First-principles data

1. trigonal HgSe2Zn (P3m1), P = 1 GPa: r2SCAN0 calculated smallest direct gap 1.223 eV
2. rhombohedral Pb2SSe (R-3m): vdW-DF-cx elastic constant C33 78.11 GPa, elastic constant C44 48.53 GPa, Poisson's ratio (Hill average) 0.264, longitudinal speed of sound in a polycrystal 3.487 km/s, transverse speed of sound in a polycrystal 1.974 km/s, elastic Debye temperature 215.4 K
3. tetragonal HfO8SiZr2 (I-4m2): revPBE calculated smallest direct gap 4.436 eV
4. alpha-germanium telluride: GGA-PBE calculated band gap 0.56 eV [measured: optical gap = 0.8 eV (crystalline, approximate absorption edge, probably Burstein-shifted above the true gap)]